First-principles data

| crystal | symmetry | system | theory | remark | result |
|---|---|---|---|---|---|
| La4YSe5 | I4/mmm | point defect Cl_{Se} (next to 6 La), 1 of 25 replaced | r2SCAN meta-GGA | - | energy of substitution 0.85 eV |
| iron vanadate | I-4m2 | point defect W_{V}, 1 of 4 replaced | r2SCAN meta-GGA | doubtful | total spin magnetic moment of the cell 0.001 Bohr magnetons; max. atomic spin moment ms 3.703 Bohr magnetons |